First-principles data

Formula & Space group & Theory & Remark & Result \\
\hline
KMg4Sb3 & R-3m & MACE-MPA-0 (machine-learned potential) & - & lowest optical-branch frequency at the BZ center (negative for an imaginary mode) 42.90 cm⁻¹ \\
TiCu2Al4 & R-3m & MACE-MPA-0 (machine-learned potential) & - & lowest optical-branch frequency at the BZ center (negative for an imaginary mode) 109.1 cm⁻¹ \\
Mn3Ni7 & C2/m & MEAM (force field) & not the ground state & lowest optical-branch frequency at the BZ center (negative for an imaginary mode) 124.0 cm⁻¹ \\
cubic NbCo$_{3}$Te$_{4}$ & P$\bar{4}$3m & SG4 & - & lowest optical-branch frequency at the BZ center (negative for an imaginary mode) 60.13 cm⁻¹ \\
cubic CSe$_{2}$ & Pa$\bar{3}$ & vdW-DF2 & - & lowest optical-branch frequency at the BZ center (negative for an imaginary mode) 23.34 cm⁻¹ \\
cubic Ba$_{2}$CoOsO$_{6}$ & Fm$\bar{3}$m & MACE-MPA-0 (machine-learned potential) & not the ground state & lowest optical-branch frequency at the BZ center (negative for an imaginary mode) 96.57 cm⁻¹ \\
monoclinic AuGaSTe & Cc & PET-MAD-S 1.6 (machine-learned potential) & - & lowest optical-branch frequency at the BZ center (negative for an imaginary mode) 19.99 cm⁻¹ \\
Ca2Pd4AgSb3 & P-4m2 & PET-OMat-S (machine-learned potential) & - & lowest optical-branch frequency at the BZ center (negative for an imaginary mode) 30.68 cm⁻¹ \\
rhombohedral CsBiS$_{2}$ & R3m & DFT (PBEsol) & - & lowest optical-branch frequency at the BZ center (negative for an imaginary mode) 43.58 cm⁻¹; ε$_{∞}$ (isotropic average) 7.900; mean long-wavelength refractive index 2.811 \\
rhombohedral NaUSe$_{4}$ & R$\bar{3}$m & DFT-LDA & - & lowest optical-branch frequency at the BZ center (negative for an imaginary mode) 47.63 cm⁻¹ \\
rhombohedral MgTi$_{3}$Co$_{4}$ & R$\bar{3}$m & SevenNet-0 (machine-learned potential) & - & lowest optical-branch frequency at the BZ center (negative for an imaginary mode) 88.97 cm⁻¹ \\
Zr5Al2B3 & R-3m & PET-OMat-S (machine-learned potential) & - & lowest optical-branch frequency at the BZ center (negative for an imaginary mode) 50.70 cm⁻¹ \\
cubic CdNi$_{3}$O$_{4}$ & Pm$\bar{3}$n & CHGNet 0.3.0 (machine-learned potential) & - & lowest optical-branch frequency at the BZ center (negative for an imaginary mode) -128.5 cm⁻¹ \\
Pt6CoSi7 & P4/mmm & r2SCAN meta-GGA & - & lowest optical-branch frequency at the BZ center (negative for an imaginary mode) -37.34 cm⁻¹ \\
La2Co3Ga & R-3m & MACE-MPA-0 (machine-learned potential) & - & lowest optical-branch frequency at the BZ center (negative for an imaginary mode) 19.14 cm⁻¹ \\
trigonal HgAsSb & P3m1 & DFT-LDA & - & lowest optical-branch frequency at the BZ center (negative for an imaginary mode) 100.1 cm⁻¹ \\